Simulation summary

crystal  symmetry  case  method  remark  result
Ag₄RuY₅  -  (101) film, about 10 Å thick (on the ordered crystal's own axes), with Zn for the outermost Ag  rev-vdW-DF2  -  DOS within ~0.2 eV of EF 0.885 states/eV per atom
Mo₃NbSe₆Te₂  P1  bismuth at the tellurium position (Bi_Te) (next to 1 Mo and 2 Nb), 1 in 4  rVV10  doubtful: it relaxed to a cell whose proportions differ from the given one's by over 8%  DOS within ~0.4 eV of EF 0.266 states/eV per atom